First-principles data

MnHfF$_{6}$ (space group R$\bar{3}$)
functional: CHGNet 0.3.0 (machine-learned potential)
lowest zone-center optical phonon frequency (negative if imaginary): 46.85 1/cm

MgIn$_{8}$ (space group I4/mmm), substitutional copper impurity at the magnesium site (Cu$_\text{Mg}$), 1 of 4 replaced
functional: DFT-PBEsol
density of electronic states g(E) within roughly 0.4 eV on either side of the Fermi level: 0.448 states/eV per atom

V$_{3}$C (space group Cmcm)
functional: r2SCAN+rVV10
density of electronic states g(E) within roughly 0.2 eV on either side of the Fermi level: 0.480 states/eV per atom

VCo$_{2}$Ga$_{3}$ (space group P4/mmm)
functional: DFT-PBEsol
K$_{0}$: 185 GPa

Sc$_{3}$RhNi$_{2}$Sn$_{3}$, (10$\bar{1}$0)-oriented film, film thickness ~13 Å, plane indexed on the ordered lattice
functional: DFT (r2SCAN)
work function φ: 3.80 eV

hexagonal Pd$_{2}$Ge (space group P$\bar{6}$2m), substitutional lead impurity at the palladium site (Pb$_\text{Pd}$) (11-fold site), x_Pb = 5.56%
functional: DFT (r2SCAN)
cell parameter a: 6.756 Å
c: 3.544 Å
mean dopant-site bond length (CN = 11): 2.973 Å
volume change per atom: 3.534 %

beta-MgMoO$_{4}$, substitutional phosphorus impurity at the magnesium site (P$_\text{Mg}$) (site 1 of 2), x_P = 25%
functional: PBEsol+DMFT
largest long-lived d-shell local moment in the paramagnetic state: 0.849 μ_B
maximum equal-time d-shell moment: 1.659 μ_B

NbRhAu (space group I4mm), (110) surface, 9.5 Å film
functional: hybrid DFT (HSE06)
remark: doubtful: it includes the strain energy of another functional's geometry
specific surface energy: 1.64 J/m²

Pt$_{7}$In$_{3}$ (space group P$\bar{1}$), substitutional gold impurity at the platinum site (Au$_\text{Pt}$) (site 1 of 4), 1 of 21 replaced
functional: hybrid DFT (HSE06)
remark: doubtful: it includes the strain energy of another functional's geometry
substitution energy: 0.47 eV

BaAg$_{2}$Bi$_{2}$ (space group Cmme), substitutional gold impurity at the bismuth site (Au$_\text{Bi}$) (5-fold site), 1 of 12 replaced
functional: DFT-PBEsol
c: 11.76 Å
mean dopant-site bond length (CN = 5): 2.745 Å
volume change per atom: -1.162 %

Mg$_{3}$IrZn$_{8}$ (space group Cm), neutral interstitial carbon (C$_\text{i}$), 36 atoms/cell
functional: DFT (r2SCAN)
density of electronic states g(E) within roughly 0.4 eV on either side of the Fermi level: 0.234 states/eV per atom

Ti4SnBiN2 (space group P-6m2)
functional: AM05
remark: doubtful: it includes the strain energy of another functional's geometry
E$_{form}$: -1.16 eV atom⁻¹